Simulation summary

Ru in place of one W atom 3.1 Å below the Si-terminated tetragonal WSi2(112) surface / rev-vdW-DF2 / height of Ru above the clean surface's top atoms -3.20 Å / displacement of Ru from the lattice site 0.07 Å / distance from Ru to the nearest Si 2.54 Å / Bader charge of Ru -0.65 e / largest displacement of a host atom 0.18 Å
Ru in place of one Mo atom 4.6 Å below the Mo(100) surface / rev-vdW-DF2 / height of Ru above the clean surface's top atoms -4.62 Å / displacement of Ru from the lattice site 0.02 Å / distance from Ru to the nearest Mo 2.74 Å / Bader charge of Ru -0.75 e / largest displacement of a host atom 0.05 Å
Ru in place of one Al atom in the top plane of the Al/Co-terminated CoAl(110) surface / rev-vdW-DF2 (remark: magnetic, but relaxed without spin) / height of Ru above the clean surface's top atoms -0.10 Å / displacement of Ru from the lattice site 0.10 Å / distance from Ru to the nearest Co 2.44 Å / distance from Ru to the nearest Al 2.79 Å / Bader charge of Ru -0.46 e / largest displacement of a host atom 0.07 Å
Ru in place of one N atom 4.8 Å below the N-terminated ε-TaN(10-11) surface, Ru relaxes off the site / rev-vdW-DF2 / height of Ru above the clean surface's top atoms -4.32 Å / displacement of Ru from the lattice site 0.84 Å / distance from Ru to the nearest N 2.23 Å / distance from Ru to the nearest Ta 2.24 Å / Bader charge of Ru -1.04 e / largest displacement of a host atom 0.51 Å
Al-terminated γ-TiAl(110) with one Al atom replaced by Ru at a depth of 5.5 Å, indices of the four-atom cell / rev-vdW-DF2 / height of Ru above the clean surface's top atoms -5.56 Å / displacement of Ru from the lattice site 0.02 Å / distance from Ru to the nearest Al 2.76 Å / distance from Ru to the nearest Ti 2.77 Å / Bader charge of Ru -2.22 e / largest displacement of a host atom 0.06 Å
Ru in place of one Si atom 0.5 Å below the Si-terminated tetragonal MoSi2(112) surface / rev-vdW-DF2 (remark: metastable, as a structure with a displaced host atom lies lower) / height of Ru above the clean surface's top atoms -0.13 Å / displacement of Ru from the lattice site 0.36 Å / distance from Ru to the nearest Si 2.35 Å / distance from Ru to the nearest Mo 2.71 Å / Bader charge of Ru -0.68 e / largest displacement of a host atom 0.57 Å
Si-terminated Mo₃Si(110) with one Mo atom 0.6 Å below the surface replaced by Ru / rev-vdW-DF2 / height of Ru above the clean surface's top atoms -0.66 Å / displacement of Ru from the lattice site 0.17 Å / distance from Ru to the nearest Si 2.54 Å / distance from Ru to the nearest Mo 2.54 Å / Bader charge of Ru -0.42 e / largest displacement of a host atom 0.06 Å